Calculated properties

Crystal; Symmetry; Method; Energy of formation [eV per atom]
tetragonal LaMgGe; P4/nmm; DFT (r2SCAN); -0.71
cubic TlBF4; F-43m; DFT (PBE); -2.62
hexagonal NdZn3As3; P6_3/mmc; DFT (r2SCAN); -0.68
GdScBi; I4/mmm; DFT (PBE); -0.64
orthorhombic InAl4P5; Pna2_1; r2SCANh; -0.69
hexagonal GdI2; P6_3/mmc; r2SCAN+rVV10; -1.53
LiLuZnAs2; P3m1; r2SCAN+rVV10; -1.01
trigonal NaAu3Te2; P-3m1; HSEsol; -0.25
trigonal VGaB2; P3m1; DFT (r2SCAN); -0.34
tetragonal CuZrF6; I4/mmm; DFT (r2SCAN); -3.17
hcp Mg; P63/mmc; DFT (r2SCAN); 0.00
Ba2YBiO6; C2/m; DFT (PBE); -2.42
monoclinic P2ICl7; P2_1; r2SCAN+D4; -0.67
monoclinic HgB2O3F2; C2; r2SCAN+rVV10; -2.22
rhombohedral FeCo9Ge20; R-3m; DFT (r2SCAN); 0.01
monoclinic Cs3Co2Fe3O10; C2; r2SCAN+U; -1.50